{"formula": "BaAl4", "sg": "I4/mmm", "xc": "DFT-PBEsol", "total magnetic moment per atom [μB per atom]": 0.00}